a search for surface states (r2SCAN+rVV10) predicts that sulvanite-type Cu₃VTe₄ has a calculated reach of empty surface states into the gap of 0.15 eV, a calculated reach of filled surface states into the gap of 0.00 eV and a calculated part of the gap that surface states fill of 0.15 eV.
r2SCAN predicts that B2 NiGa has a bulk modulus of 178 GPa.
r2SCAN predicts that the Fe interstitial (Feᵢ) in tetragonal La₃Ni₄P₄O₂ (I4/mmm, No. 139) has a binding energy of one added Fe atom of -2.84 eV, a volume that one added Fe atom takes up of 18.0 Å³ and a change of the cell's net moment with one Fe atom added of 0.64 μB.
r2SCANh predicts that cubic NaLaOsH₆ (F-43m, No. 216) has a net magnetic moment of 0.00 μB per atom.
r2SCAN+rVV10 gives Mg2Pt3In (Cmmm) a shear modulus of 74 GPa and a Young's modulus of 191 GPa.
r2SCAN+rVV10 predicts that the monoclinic CoTaTe₃(100) surface (P2₁/m, No. 11) has a work function of 4.82 eV.
r2SCAN+rVV10 predicts that orthorhombic Hg₂CdSeS₂ (Cmc2₁, No. 36) has a formation energy of -0.38 eV per atom.
the study of a defect (r2SCAN, against HSE06's band edges) gives an As atom occupying an O lattice site (As_O) in rhombohedral Ag₂Zn(CO₃)₂ (R-3, No. 148) a defect's formation energy in mid-gap, under the growth that favours it of 5.33 eV.
r2SCAN predicts that a dilute solid solution of tin in cubic WMo (Fd-3m, No. 227) has a heat of solution of Sn of 1.25 eV, a heat of solution of Sn at saturation of 1.25 eV, a change of volume by one atom of Sn of 3.6 Å³ and a binding energy of Sn with a vacancy of 0.87 eV.
r2SCAN+rVV10 gives Cs2MgSnTe4 (I-42m) a shear modulus of 11 GPa and a Young's modulus of 28 GPa.
r2SCAN+rVV10 predicts that trigonal Ca₂In₂S₅ (P-3m1, No. 164) has a binding energy of a hydrogen-like donor of 34.7 meV, an orbital radius of a hydrogen-like donor of 19.9 Å and a static permittivity that screens a point charge of 10.6.
r2SCAN predicts that orthorhombic TiPdCu₂ (Pmmn, No. 59) has a net magnetic moment of 0.00 μB per atom.